When a short-circuited W(110)/ZrO2(001)/W(110) capacitor with a polar Pca2_1 film (8 cation planes thick, bcc W strained to fit the film, abrupt single-domain model, polarization counted from cubic fluorite, with 1/2 F added for each outermost cation at its top interface, polarized toward the top interface) is calculated with r2SCAN+rVV10 (remark: not checked against measurements; includes any change in the interface's reconstruction), the energy change from the stoichiometric interface (relative to F2 at 0 K, uncorrected) is -4.27 eV per F added.